DFT results

ωB97X-D3(BJ) run on gaseous CrO2Cl⁺, singlet, cation of: chlorodioxochromium finished: Cr-O distance (center to ligand) = 1.513 Å, Cr-Cl distance = 2.041 Å, Cl-Cr-O angle = 112 degrees, O-Cr-O angle = 108 degrees
PBE0-D3(BJ)//ωB97X-D3(BJ) run on the gas-phase dissociative ionization e⁻ + GeF(NH2)2 → Ge(NH2)2 + F⁺ + 2 e⁻ (remark: not checked against measurements) finished: thermochemical threshold energy at 0 K = 20.70 eV
scalar-relativistic MP2 run on S + As system (two neutral atoms in free space), lowest state found, head-on (180° c.m. scattering), c.m. energies (remark: not checked against measurements) finished: distance of closest approach (at 1 eV) = 1.599 Å, distance of closest approach (at 3 eV) = 1.543 Å, distance of closest approach (at 10 eV) = 1.419 Å, distance of closest approach (at 30 eV) = 1.236 Å, distance of closest approach (at 100 eV) = 0.969 Å, distance of closest approach (at 300 eV) = 0.722 Å
r²SCAN run on beta-Si3N4 in No. 176, Re_Si, charge-state-specific ground-state geometry (remark: the supercell may bias an open shell's anisotropy; not checked against measurements) finished: lowest principal value of the elastic dipole (positive if it expands the crystal) (charge 0) = 5.2 eV, middle principal value of the elastic dipole (positive if it expands the crystal) (charge 0) = 15.2 eV, highest principal value of the elastic dipole (positive if it expands the crystal) (charge 0) = 18.4 eV
scalar-relativistic PBE0 run on isolated neutral Ar–Ar diatomic system, zero of energy at infinitely separated atoms, lowest electronic state obtained (remark: the same calculation in r2SCAN missed its lab check on noble gases' repulsion below 80 eV) finished: interaction energy (1 Å apart) = 94.64 eV, interaction energy (1.1 Å apart) = 64.59 eV, interaction energy (1.2 Å apart) = 46.43 eV, interaction energy (1.3 Å apart) = 35.29 eV, interaction energy (1.4 Å apart) = 27.20 eV, interaction energy (1.5 Å apart) = 20.56 eV
r²SCAN run on single N-for-O substitution in an amorphous oxide with cation composition In:Ga:Zn = 2:3:1, O site originally coordinated by two Ga at 1.83 and 1.87 Å and one In at 2.16 Å (remark: a learned potential made the glass; not checked against measurements, and a related check on crystals missed; a single hole may be bound too weakly; one site in one model) finished: transition level below conduction band (+1/0) = 0.99 eV, transition level below conduction band (0/-1) = 0.90 eV, transition level above valence band (+1/0) = 0.37 eV, transition level above valence band (0/-1) = 0.46 eV
r²SCAN run on a-InGaZnO4 obtained at a quenching rate of 3 K ps⁻¹, O atom (bonded to 1 In, 1 Ga and 1 Zn at 1.82 to 2.05 Å), defect-free, melt-quenched sample 7 (remark: such values missed their lab check; a learned potential made the glass) finished: quadrupole coupling C_Q of ¹⁷O = 4.76 MHz, field-gradient asymmetry η = 0.42
r2SCAN+rVV10 run on a-SiCN:H with 21 at.% H (modeled as Si46N32C26H28), one H2O molecule, one simulation cell's bottleneck, Si9C4N5 ring, centered 1.42 Å from the closest atom of the pristine glass, closest contact H···H = 1.71 Å (remark: the glass is a bond-switching model; for the intact gas, which may also react with the glass) finished: length of the hop over the barrier = 6.1 Å, largest net move of an atom of the glass in the hop over the barrier = 0.5 Å, barrier of that single hop from its shallower side (at coarser settings) = 1.43 eV, barrier of that single hop from its deeper side (at coarser settings) = 2.02 eV